Calculated properties

| Formula | System | Method | Shortest N_ads–Cu_surf bond distance [Å] | Largest change in d(N–H) from the free to the adsorbed molecule [Å] |
|---|---|---|---|---|
| NH2 adsorbed on bare Cu(100) | coverage 0.99 per nm², intact | r2SCAN+rVV10 | 1.94 | -0.011 |